Simulation summary

crystal & system & functional & remark & binding energy (positive if bound) relative to interstitial H 5.7 Å into the amorphous Si3N4 (Fermi level at the VBM of Al0.25Ga0.75N) [eV] \\
\hline
an N dangling bond (backed by two Si) with added H near the interface of Si3N4 on the polar faces of Al0.25Ga0.75N & 5.4 Å into the amorphous Si3N4 from interface 1, the metal face, (0001), of Al0.25Ga0.75N against Si3N4 & r²SCAN & one site in one model; a lower structure may be missing; a form with H as a separate proton is probably lower; not checked against measurements & 0.27 \\